Calculated properties

Calculations on O interstitial in amorphous In-Ga-Zn-O (In:Ga:Zn = 5:1:6) (at a site where it rests at charge 0 as a peroxide ion, with O bonded to In at 2.20 Å, In at 2.28 Å, In at 2.55 Å, and O bonded to In at 2.23 Å, In at 2.28 Å, Zn at 2.40 Å) with DFT-r2SCAN (remark: a learned potential made the glass; not checked against measurements, and a related check on crystals missed; the RPA puts such levels lower in energy; one site in one model; includes a lasting rearrangement of the glass) yield a (2-/0) charge transition level below the CBM of 0.50 eV. With DFT-r2SCAN, we obtain for F occupying the oxygen site in amorphous 4:1:1 In-Ga-Zn oxide (at an O site originally bonded to Ga at 1.85 Å, Ga at 1.87 Å, In at 2.13 Å) (remark: a learned potential made the glass; not checked against measurements; one site in one model; in a larger cell the conduction band may take its electrons; includes a lasting rearrangement of the glass) a (1-/1+) charge transition level below the CBM of -1.84 eV. With DFT-HSE06, we obtain for substitutional F on the O site in amorphous In-Zn-O (In:Zn = 1:1) (at an O site originally bonded to Zn at 1.93 Å, In at 2.11 Å, In at 2.13 Å, In at 2.62 Å) (remark: a learned potential made the glass; not checked against measurements; one site in one model) a (1-/1+) charge transition level below the CBM of -1.45 eV. Calculations on N occupying the oxygen site in amorphous 2:1:3 In-Ga-Zn oxide (at an O site originally bonded to Zn at 1.98 Å, Zn at 2.08 Å, In at 2.17 Å, In at 2.22 Å) with HSE06 (relaxed in HSE06) (remark: a learned potential made the glass; not checked against measurements, and a related check on crystals missed; one site in one model) yield a donor ionization energy (0/1+) of 0.94 eV, a (1-/0) charge transition level below the CBM of 0.75 eV, a (1-/1+) charge transition level above the VBM of 1.44 eV, a (0/1+) charge transition level above the VBM of 1.34 eV and an acceptor ionization energy (1-/0) of 1.54 eV.